DFT results

We ran PET-MAD-S 1.6 (machine-learned potential) on a sheet of Zr4Se3Te5 (Pm) (1 layer) (remark: doubtful: it includes the strain energy of another functional's geometry) and found that its formation enthalpy is -1.2 eV per atom.
We ran r²SCAN+rVV10 on a P-for-S substitution (site 2 of 3) in MgS (magnesium sulfide) (P6_3mc) (1 out of 24) and found that its total magnetic moment per cell is 1 μ_B and its maximum local spin moment is 0.327 μ_B.
When a neutral Ni-on-Ga antisite defect in Sc2NiGa (P4/mmm) (32-site supercell) is calculated with GGA-PBEsol, the electronic DOS in a window of about ±0.4 eV centered on the Fermi energy is 0.661 states/eV per atom.
We ran r²SCAN on a Ti-for-Y substitution in Y2Pt2Pd4B (I4/mmm) (with 25% titanium) and found that its electronic DOS in a window of about ±0.4 eV centered on the Fermi energy is 0.419 states/eV per atom, its spin polarization ratio near the Fermi energy is 23.31 %, its total magnetic moment per cell is 1.581 μ_B and its maximum local spin moment is 1.136 μ_B.
We ran r²SCAN on the (0001) surface of Sm-type lithium (t_film = 14.9 Å) and found that its mean nearest-neighbour (NN) spacing is 3.031 Å, its extent of the slab's atomic coordinates along the surface normal is 12.54 Å and its shortest interatomic distance is 3.008 Å.
When pyrochlore lutetium titanate is calculated with r²SCAN (remark: doubtful: two programs disagree under PBEsol), the extinction coefficient κ (λ = 193 nm) is 0.709.
When the (010) surface of CsNa2H2F (Immm) (t_film = 4.6 Å) is calculated with HSE, the surface energy γ is 0.2 J m-2.
When a Pb-for-Al substitution (site 1 of 2) in SrAl4O7 (strontium dialuminate) (C2/c) (1 out of 16) is calculated with DD-RSH-CAM (remark: doubtful), the calculated maximum bandgap in the neighbourhood of the Fermi energy is 3.930 eV. As measured, SrAl4O7 (C2/c) has an optical gap of 5.11 eV (powder, doped with 15% Dy3+, combustion synthesis, UV absorption).
We ran DFT-LDA on the (101) surface of TaIr4Al5 (P4/mmm) (8.7 Å film) (remark: doubtful: it includes the strain energy of another functional's geometry) and found that its surface energy γ is 2.9 J m-2.
We ran HISS+SOC on a (110) film of MgScZr2 (thickness ≈ 9 Å) and found that its calculated energy band gap is 0.0 eV.
We ran r²SCAN on SrCaIn2Al2Te5Se3 (P1) and found that its volume per atom is 32 Å3/atom.
We ran GGA-PBEsol on the (110) surface of AuAlS2 (P2/c) (t_film = 15.7 Å) and found that its electron affinity is 5.3 eV.
We ran GGA-PBEsol on the (110) surface of GeSi2 (I4_1/amd) (H-terminated 5.5 Å slab) (remark: doubtful: the cells may differ in a second way, such as a distortion that only some of them made, so their differences needn't come from the stated change) and found that its electron affinity is 3.4 eV.
We ran r²SCAN+rVV10 on a Cd-for-W substitution in SrWO4 (strontium tungstate) (C2/c) (1 out of 4) and found that its total magnetic moment per cell is 4 μ_B and its maximum local spin moment is 0.839 μ_B.
When a neutral Zn vacancy (site 3 of 3) in Sr5Zn6 (Cmmm) (33-atom cell) is calculated with HSE, the electronic DOS in a window of about ±0.4 eV centered on the Fermi energy is 0.720 states/eV per atom.
We ran r²SCAN on the (101) surface of scheelite calcium tungstate (t_film = 14.2 Å) (remark: doubtful: the cell isn't fully relaxed) and found that its calculated direct gap E_g,dir is 4.682 eV.